Calculated properties

Formula & Space group & Case & Theory & Remark & Result \\
\hline
Hf4ScN5 & No. 12 & - & HSE12s & - & DOS near EF (about ±0.4 eV) 0.220 states/eV per atom \\
WTaS2Se2 & No. 160 & chlorine-on-selenium substitution (Cl_{Se}) (next to 3 W), 1 in every 8 substituted & r²SCAN+D3(BJ) & - & cell parameter a 3.307 Å; cell parameter along the c axis 36.98 Å; average nearest-neighbor distance at the 3-coordinate dopant site 2.488 Å; volume change per atom -2.089 % \\
SnMn2CaO6 & No. 146 & - & BEEF-vdW & - & largest single-site spin moment (m_max) 4.371 Bohr magnetons \\
CoNi7 & P-6m2 & Al substituting for Ni (site 1 of 3), 1 in 21 & DFT-PBEsol & - & ΔE_sub -1.65 eV \\
CdZnTe2 & Pmc21 & (010) surface, 7.7 Å film & DFT-HSE06 & - & mean NN distance 2.694 Å; slab thickness between the outermost nuclei 5.586 Å; smallest interatomic separation 2.669 Å \\
NiPd (11-20) surface & No. 156 & 7.9 Å thick & HISS & doubtful: it includes the strain energy of another functional's geometry & E_surf 1.45 J/m2 \\
Ni2Fe7 & No. 164 & - & DFT-PBEsol & - & bulk modulus 200 GPa \\
AlIn2P3 & No. 156 & cadmium-on-indium substitution (Cd_{In}) (site 3 of 4), 1 in every 16 substituted & DFT (LDA) & doubtful & total spin magnetic moment of the cell 0.002 Bohr magnetons; largest single-site spin moment (m_max) 0.000 Bohr magnetons \\
LiNbO3-type ZnGeO3 & R3c & Hg substituting for Zn, 1 in 14 & DFT-r2SCAN & - & cell parameter a 5.040 Å; cell parameter along the c axis 13.06 Å; average nearest-neighbor distance at the 3-coordinate dopant site 2.138 Å; volume change per atom 1.000 % \\
Sb5Se8 & No. 216 & - & MACE-MPA-0 (machine-learned potential) & - & lowest Γ-point phonon frequency excluding acoustic modes (imaginary reported as negative) 37.95 cm^-1 \\
double perovskite strontium aluminum tantalate & - & zinc-on-aluminum substitution (Zn_{Al}), 1 in every 4 substituted & RS-DDH & doubtful & total spin magnetic moment of the cell 1 Bohr magnetons \\
InAl2Ga6Ag3La3 & No. 22 & - & DFT-r2SCAN & - & average bond length from In to its 4 closest atoms 2.731 Å \\
SnRa2 (111) surface & No. 225 & 4.9 Å thick & SCAN+rVV10 & doubtful: the gap is so narrow that the bands may be crossed or inverted & computed bandgap energy 0.10 eV \\
Ru4Ti5MgZr2 & No. 74 & distant dopant pair & DFT-PBEsol & - & DOS near EF (about ±0.4 eV) 0.742 states/eV per atom; pairwise interaction energy ΔE_int (positive = repulsive) 0.072 eV \\
LaRhSi2 & P21/m & (010) surface, 8.2 Å film & PET-OMat-S (machine-learned potential) & - & E_surf 1.11 J/m2 \\
reidite (ZrSiO4) & I41/a & Au substituting for Zr, 1 in 8 & DFT-r2SCAN & - & total spin magnetic moment of the cell 1 Bohr magnetons; largest single-site spin moment (m_max) 0.405 Bohr magnetons \\